Compound; Symmetry; System; Theory; Remark; Substitution energy E_sub [eV]
monoclinic H₆NC₂OCl; P2₁/m; silicon substitutional on nitrogen (Si(N)), 1 out of 4; r2SCAN+D4; doubtful: it includes the strain energy of another functional's geometry; 3.37